First-principles data

At the DFT (PBEsol) level, a Pt-for-Ni substitution (site 3 of 3) in Fe4RhNi3 (space group Pmma, orthorhombic) (1 in every 12 substituted) shows an a-axis length of 8.265 Å, a lattice parameter b of 5.073 Å, a c lattice constant of 4.369 Å, a ⟨dNN⟩ (dopant site, 12-fold coordination) of 2.590 Å and a volume change per atom of 1.670 %.

According to DFT (r2SCAN), a H-for-O substitution (site 1 of 4) in ordered Hf0.5Ti0.5WO4 (space group Cmm2, orthorhombic) (doped with 12.5% hydrogen) (remark: doubtful: two programs disagree under PBEsol) has an a-axis length of 6.785 Å, a ⟨dNN⟩ (dopant site, 3-fold coordination) of 2.012 Å and a volume change per atom of -0.960 %.

According to DFT (r2SCAN), HfAuIn (space group P-6m2, hexagonal) has an a-axis length of 4.683 Å and a c lattice constant of 3.149 Å.

At the DFT (r2SCAN) level, a C-for-P substitution (site 3 of 8) in ordered In0.125Ga0.875P (space group R3m, rhombohedral) (1 in every 24 substituted) shows an a-axis length of 3.862 Å, a c lattice constant of 76.10 Å, a ⟨dNN⟩ (dopant site, 4-fold coordination) of 2.038 Å and a volume change per atom of -2.035 %.

At the DFT (r2SCAN) level, MgAg2GeSe4 (space group I-4) shows an a-axis length of 6.029 Å and a c lattice constant of 11.37 Å.

According to DFT (r2SCAN), Ca2LaInSe4 (space group P2/m) has an a-axis length of 7.383 Å, a lattice parameter b of 4.319 Å, a c lattice constant of 7.580 Å, a calculated density of 4.710 g/cc, an average nearest-neighbor distance of 2.996 Å and a β angle of the conventional unit cell of 108.6 °.

According to r2SCAN+D3(BJ), Cd substituting for Ga (site 2 of 4) in delta-GaSe (space group P63mc) (12.5% Cd) has an a-axis length of 3.777 Å, a c lattice constant of 32.01 Å, a ⟨dNN⟩ (dopant site, 4-fold coordination) of 2.604 Å and a volume change per atom of 0.630 %.

According to DFT (r2SCAN), a Br-for-Te substitution in B2 BaTe (1 in every 16 substituted) has an a-axis length of 4.230 Å, a ⟨dNN⟩ (dopant site, 8-fold coordination) of 3.726 Å and a volume change per atom of -0.862 %.